Simulation summary

Q: What does DFT (r2SCAN) give for Mg3Rh2Ag [Cmmm, orthorhombic]?
A: The C11 is 190 GPa, the C12 is 56.4 GPa, the C13 is 76.1 GPa, the C22 is 190 GPa, the C23 is 79.9 GPa and the C33 is 166 GPa.

Task: estimate the DFT (r2SCAN) result for Zr2NiSi [P21/m, monoclinic].
Answer: mean Zr Bader volume 15.1 Å^3, mean Ni Bader volume 18.6 Å^3 and mean Si Bader volume 21.1 Å^3